First-principles data

## Al4AsP3 (P6_3mc)
DFT-LDA results
remark: doubtful: it includes the strain energy of another functional's geometry
formation energy from the elements: -0.6 eV per atom

## TiTaAl6 (Cmmm), neutral missing Al atom (v_Al) (site 3 of 3), 32-atom cell
DFT-LDA results
average outward displacement of the defect's nearest neighbors: -0.019 Å
maximum displacement of a host atom from its unrelaxed position: 0.051 Å

## GaAlN2 (Pmn2_1), (100) surface, 9.4 Å film
HSE06@PBE results
computed smallest direct gap: 3.746 eV

## zinc-blende SiGe, (110) surface, 9.9 Å film, hydrogen-capped
HSEsol results
VBM depth below vacuum: 5.0 eV

## cubic boron monoarsenide (F-43m), (110) surface, 8.4 Å film
DFT-LDA results
VBM depth below vacuum: 5.4 eV

## In3GaN4 (Pm), Al substituting for Ga, 1 in 4
PBE+D3 results
remark: doubtful: it includes the strain energy of another functional's geometry
substitutional energy: -1.8 eV

## pyrite-type copper disulphide, (001) surface, 11.4 Å film
GGA-PBEsol results
surface energy per unit area: 0.3 J/m²

## caesium hexafluoroantimonate (R-3), (11-20) surface, 7.6 Å film
DFT-LDA results
computed electronic band gap: 5.3 eV

## Ni2GeSi (P2_1/m), (010) surface, 8.4 Å film
PW91 results
remark: doubtful: it includes the strain energy of another functional's geometry
surface energy per unit area: 1.6 J/m²

## Si2CGe (Pmn21)
vdW-DF-C09 results
mean density of states in a window of roughly ±0.2 eV centred on EF: 0.033 states/eV per atom

## Ge3Si (P3m1), P substituting for Ge (P_Ge) (site 5 of 6), 1 in 24
GGA-PBEsol results
substitutional energy: 0.2 eV

## ZrSiO4 (I41/amd), (110) surface, 9.4 Å film
GGA-PBE results
mean nearest-neighbour distance: 1.730 Å
z_max − z_min of the slab's atomic positions: 8.964 Å
shortest nearest-neighbor distance: 1.632 Å

## Li3Ga2 (R-3m), (0001) surface, 13.8 Å film
r2SCAN meta-GGA results
mean density of states in a window of roughly ±0.2 eV centred on EF: 0.372 states/eV per atom

## Y2InGa9N12 (P1)
PET-OMat-S (machine-learned potential) results
compression modulus: 143 GPa

## HfTiSe4 (Pc), (010) surface, 6.5 Å film
GGA-PBEsol results
mean nearest-neighbour distance: 2.453 Å
z_max − z_min of the slab's atomic positions: 5.948 Å
shortest nearest-neighbor distance: 2.353 Å

## B3N2As (Imm2)
MACE-MPA-0 (machine-learned potential) results
remark: doubtful: it relaxed to a cell whose proportions differ from the given one's by over 8%
volume per atom: 8 Å³/atom

## zinc metavanadate (C2), neutral missing O atom (Va_O) (site 3 of 3), 36-atom cell
HSE06 hybrid DFT results
computed E_gap (HOMO-LUMO): 1.470 eV
net μ_spin per cell: 2 Bohr magnetons
maximum site-projected spin moment: 0.694 Bohr magnetons

## GeBi2Te4, freestanding sheet, under +3% of biaxial strain in its plane
GGA-PBE results
remark: doubtful
VBM depth below vacuum: 4.7 eV

## AuIn2 (Fm-3m), Pd substituting for Au (Pd_Au), 1 in 8
r2SCAN meta-GGA results
remark: doubtful
mean density of states in a window of roughly ±0.4 eV centred on EF: 0.301 states/eV per atom

## W3Ge2Si4 (C2/m)
MACE-MPA-0 (machine-learned potential) results
Hill shear modulus: 177.1 GPa
modulus of elasticity (Hill average): 433.3 GPa
Poisson's ratio (Voigt–Reuss–Hill average): 0.223
longitudinal wave speed cL in a polycrystal: 6.846 km s⁻¹
isotropic aggregate VS: 4.087 km s⁻¹
θD from elastic constants: 557.7 K

## H2MnO2, neutral missing O atom (v_O) in a sheet, 35-atom cell
HSE06 hybrid DFT results
remark: not the ground state
computed widest band gap in the vicinity of the Fermi level: 1.748 eV
computed E_gap (HOMO-LUMO): 1.748 eV
net μ_spin per cell: 35 Bohr magnetons
maximum site-projected spin moment: 4.598 Bohr magnetons

## baddeleyite-type TiO2 (P21/c)
r2SCAN meta-GGA results
shortest nearest-neighbor distance: 1.877 Å

## HfTaNbTiO8 (Cmm2)
GGA-PBE results
mean interatomic distance between tantalum and its 6 nearest neighbouring atoms: 2.010 Å

## PbSb2O6 (P-31m), (11-20) surface, 8.1 Å film
GGA-PBE results
surface energy per unit area: 0.9 J/m²

## InScN2 (P3m1), (11-20) surface, 5.3 Å film
PET-OMAD-S (machine-learned potential) results
surface energy per unit area: 1.5 J/m²

## caesium chloride (Pm-3m)
DFT-LDA results
static dielectric constant κ: 7
observed: static permittivity = 7.2 (table mostly at 300 K)

## PtCdAl2 (P-3m1), (10-10) surface, 10.7 Å film
GGA-PBEsol results
mean density of states in a window of roughly ±0.2 eV centred on EF: 0.371 states/eV per atom

## PdNi5 (P2/m), (001) surface, 18.3 Å film
vdW-DF-cx results
total magnetic moment per atom: 0.6 μ_B/atom

## Cu5Al (C2/m), (100) surface, 12.7 Å film
GGA-PBE results
surface energy per unit area: 1.3 J/m²

## CoAg (P-6m2)
GGA-PBE results
total magnetic moment per atom: 0.9 μ_B/atom

## Sn2SiGeSe8 (P-1)
MACE-MPA-0 (machine-learned potential) results
Hill shear modulus: 15.96 GPa
modulus of elasticity (Hill average): 42.52 GPa
highest Γ-point phonon frequency of the simulation cell: 304.8 1/cm
Poisson's ratio (Voigt–Reuss–Hill average): 0.332
longitudinal wave speed cL in a polycrystal: 3.513 km s⁻¹
isotropic aggregate VS: 1.761 km s⁻¹

## Zr2Si2SeS (P4mm)
r2SCAN meta-GGA results
volume per atom: 18 Å³/atom